First-principles data

- H$_{2}$MoTi$_{2}$W in Cm: DFT (PBEsol) electronic density of states near the Fermi level (within about 0.4 eV) 0.617 states/eV per atom
- dhcp Al in P6$_{3}$/mmc: DFT-LDA (remark: doubtful) electronic density of states near the Fermi level (within about 0.4 eV) 0.450 states/eV per atom
- Al$_{4}$C in R-3m: r2SCAN meta-GGA electronic density of states near the Fermi level (within about 0.4 eV) 0.159 states/eV per atom
- hafnium niobium oxide (HfNbO₄) in #115: r2SCAN meta-GGA (remark: doubtful) electronic density of states near the Fermi level (within about 0.4 eV) 0.518 states/eV per atom
- CaCoAuAl9 in P-6m2: DFT (PBE) electronic density of states near the Fermi level (within about 0.4 eV) 0.340 states/eV per atom
- ordered Sn$_{0.125}$Si$_{0.375}$Ge$_{0.5}$ in P3m1: GFN1-xTB (tight binding) electronic density of states near the Fermi level (within about 0.4 eV) 0.102 states/eV per atom
- CuSi$_{2}$Zr in P4/nmm, neutral boron interstitial, biaxially strained by -1% in the (001) plane (ordered-cell indices), supercell of 32 atoms: r2SCAN meta-GGA electronic density of states near the Fermi level (within about 0.4 eV) 0.225 states/eV per atom
- cubic Laves phase Rh$_{2}$Y, neutral rhodium vacancy, supercell of 24 atoms: DFT (PBEsol) electronic density of states near the Fermi level (within about 0.4 eV) 0.738 states/eV per atom